{"compound": "Mg3Pd", "space_group": "P63/mmc", "system": "(11-20) surface, 11.5 Å film", "method": "r2SCAN", "remark": "doubtful", "density of states within about 0.2 eV of the Fermi level [states/eV per atom]": 0.499}
{"compound": "rhombohedral Ti5Si(10-10) surface", "space_group": "No. 155", "system": "5.7 Å slab", "method": "BEEF-vdW", "density of states within about 0.2 eV of the Fermi level [states/eV per atom]": 1.492}